At the HSE06 on r2SCAN geometries level, an O atom (bonded to 1 Ga and 3 Zn; 2.51 Å from the defect) at interstitial H (charge -1; as H on metal; nearest metals Zn at 1.6 Å, Zn at 1.9 Å, In at 2.5 Å, Zn at 2.7 Å and In at 2.8 Å) in InGaZnO4 (amorphous, quench rate = 3 K/ps) (remark: such values missed their lab check; a learned potential made the glass; usually not the lowest form at this charge; includes a lasting rearrangement of the glass) shows a ¹⁷O quadrupolar coupling constant C_Q of 2.04 MHz.